Simulation summary

crystal  space group  system  theory  remark  result
Co3Ti2Y  P4/mmm, tetragonal  -  MACE-MPA-0 (machine-learned potential)  -  formation energy -0.3 eV/atom
Ba6N2P  P-1, triclinic  neutral interstitial oxygen (O_{i}), 36 atoms per supercell  MS-PBEl  -  D(E) averaged from about 0.4 eV below to about 0.4 eV above EF 0.396 states/eV per atom
MoNi7  Fm-3m, cubic  neutral molybdenum vacancy (V_{Mo}), 32 atoms per supercell  DFT (r2SCAN)  -  average outward relaxation of the first-neighbor shell around the defect -0.041 Å; maximum atomic displacement in the host lattice 0.041 Å
Nb2S  P4/nmm, tetragonal  -  r²SCAN+D3(BJ)  -  unit-cell edge length a 3.329 Å; c lattice constant 9.141 Å; density ρ 7.142 g cm⁻³; average nearest-neighbour interatomic distance 2.566 Å; mean S–neighbor distance (5 nearest neighbors) 2.549 Å
GeMnTi  Ima2, orthorhombic  scandium substituting for titanium (Sc_{Ti}) (11-fold site), 1 out of 12  DFT-PBEsol  -  D(E) averaged from about 0.4 eV below to about 0.4 eV above EF 0.753 states/eV per atom; spin polarisation in the vicinity of the Fermi level -31.82 %; net spin magnetization integrated over the cell 15.46 μB; largest atomic spin magnetic moment 2.048 μB
In3Ga2ScN6  Pmm2  -  DFT (r2SCAN)  -  conduction-band effective mass 0.16 mₑ
AgAu2Cu2Pd2  C2/m, monoclinic  -  PET-OMat-S (machine-learned potential)  without LO-TO splitting  top zone-centre optical mode 179 cm-1
CdHgS2  R-3m  In substituting for Hg, 1 in 7  DFT (r2SCAN)  -  calculated widest band gap in the vicinity of the Fermi level 0.564 eV; calculated electronic gap between occupied and empty levels 0.000 eV